Simulation summary

GaN(10-10), with one NH2 on each top Ga and one H on each top N, surface Ga atom (bonded to 3 N, and to N of the adsorbate; 1.8 Å below the adsorbate-free surface's top heavy atom) beside the adsorbed product of the step NH2* + N2H4 → NHNH2* + NH3, coverage 1.01 per nm² | r²SCAN ΔSCF on r²SCAN+rVV10 geometries (remark: its lab check passed, but had no case like this; its calibration, in a metal, may not carry over; the product may have lower forms) | Ga 2p3/2 binding energy (referenced to the vacuum level of the adsorbate-free surface, calibrated to one measured line) 1121.13 eV